Computed values

We ran PBEsol on a (10-10)-oriented slab of zinc(II) selenide (ZnSe) (~14 Å thick, outermost Se replaced by S) and found that its average nearest-neighbor distance is 2.360 Å, its vertical height h between the lowest and highest atoms is 11.45 Å and its d$_{NN}$ between a substituted site and the rest of the film is 2.208 Å. We ran r2SCAN+rVV10 on a two-dimensional structure of lead tetrafluoride (PbF$_4$) (I4/mmm) (layer number N = 1) and found that its effective mass of electrons is 0.97 m_e. When a S$_{\mathrm{I}}$ center in Cs2 F1 I1 (P4/mbm) (sublattice concentration 1/8) is calculated with r2SCAN, the computed widest band gap in the vicinity of the Fermi level is 2.338 eV and the computed gap between the highest occupied and lowest unoccupied levels is 1.367 eV. When GST-225 (Ge$_2$Sb$_2$Te$_5$) (Cm) is calculated with r2SCAN, the cell length a is 13.60 Å, the unit-cell edge length b is 6.084 Å, the cell parameter along the c axis is 9.591 Å, the density is 5.954 g cm⁻³, the average nearest-neighbor distance is 2.817 Å and the ∠(a, c) of the conventional cell is 133.8 deg. Experiment gives Ge2Sb2Te5 (trigonal, P-3m1) a density of 6.441 g/cm³ (X-ray density). When a neutral Al$_{\mathrm{i}}$ center in Al1 Ga1 N1 P1 (Pmm2) (supercell of 32 atoms) is calculated with RPBE, the electronic density of states near the Fermi level (within about 0.4 eV) is 0.110 states/eV per atom. We ran HSE06@PBE on a two-dimensional structure of zirconium(IV) sulfide (ZrS$_2$) (P-3m1) (layer number N = 1) and found that its E$_{vac}$ − E$_{CBM}$ is 4.84 eV. When the (100) surface of La1 Li1 O4 V1 (P4/nmm) (7.6 Å thick film) is calculated with r2SCAN (remark: doubtful: it includes the strain energy of another functional's geometry), the surface energy is 0.91 J m⁻². When magnesia (MgO) (Fm-3m) is calculated with PBE0, the computed widest band gap in the vicinity of the Fermi level is 7.594 eV and the computed gap between the highest occupied and lowest unoccupied levels is 7.594 eV. Measurements on MgO (Fm-3m) find a band gap of 7.7 eV (direct, optical). We ran rSCAN on the (110) surface of Hf (Fm-3m) (4.7 Å film) (remark: doubtful: it includes the strain energy of another functional's geometry) and found that its surface energy is 1.84 J m⁻². We ran PBEsol on the (100) surface of δ-dinickel silicide (4.9 Å thick film) and found that its electron work function is 4.88 eV. When Ni2Si (Pnma) is measured, the work function is 4.94 eV. We ran LDA on a neutral V$_{\mathrm{C}}$ center (site 2 of 3) in C5 Ti3 W3 (Cm) (33-atom supercell, referenced to the pure elements) (remark: doubtful: it includes the strain energy of another functional's geometry) and found that its E$_{form}$ is 1.27 eV. When Al substituting for Si (site 2 of 3) in Pt4GeSi3 (Pm) (1 in 12) is calculated with PBE, the electronic density of states near the Fermi level (within about 0.4 eV) is 0.246 states/eV per atom. When a P$_{\mathrm{C}}$ center in 3C-germanium carbide (dopant: P, 25%) is calculated with rSCAN (remark: doubtful), the total spin magnetic moment of the cell is 0.453 μB and the highest spin moment of any atom is 0.027 μB. We ran PET-OMat-S (machine-learned potential) on Al1 Ga1 In1 N4 Sc1 (Pm) and found that its cell volume per atom is 13.1 Å^3/atom. We ran MACE-MPA-0 (machine-learned potential) on Mg4Zn3O7 (R-3m) and found that its G$_{Hill}$ is 84.03 GPa, its E$_{VRH}$ is 214.9 GPa, its single-crystal elastic constant C11 is 295.6 GPa, its single-crystal elastic constant C12 is 101.3 GPa, its single-crystal elastic constant C13 is 88.57 GPa and its single-crystal elastic constant C33 is 307.1 GPa. We ran rev-vdW-DF2 on C2 Nb1 Si1 (P3m1) and found that its electronic density of states near the Fermi level (within about 0.4 eV) is 0.359 states/eV per atom.